Simulation summary

Formula, Space group, Theory, Result, experiment
PtGeTe, "Pmn2₁, no. 31", optPBE-vdW, atomic volume 22.6 A^3/atom, -
hexagonal Gd₂O₃, -, HSE06, computed VBM–CBM gap 5.35 eV, Gd2O3 (Ia-3): band gap 5.2 eV